Task: estimate the rev-vdW-DF2 result for the reaction Mo((CH3)3CN)(NH2)* → Mo((CH3)3CNH)(NH)* on Mo/N-terminated β-Mo2N(001) (remark: a much lower path may exist).
Answer: length of the breaking N-H bond in the transition state 1.32 Å, dTS(N-H), forming bond 1.28 Å, magnitude of the TS imaginary frequency with the slab atoms held fixed 1476 cm^-1, net atomic Bader charges summed over the adsorbate in the transition state -0.64 e and zero-point vibrational energy correction to the forward reaction barrier -0.17 eV